DFT results

Formula	System	Theory	Remark	Concentration of defects at which the phonon thermal conductivity at room temperature falls by 10% [cm^-3]	Concentration of defects at which the phonon thermal conductivity at room temperature falls by 50% [cm^-3]
4H-SiC	zinc interstitial, 4H polytype, neutral charge state, directionally averaged	HSE06 (partly with r²SCAN force constants) + T-matrix and Boltzmann transport	the same calculation in r2SCAN missed its lab check; from a small supercell, whose images affect the defect strongly	2.2e+18	3.8e+19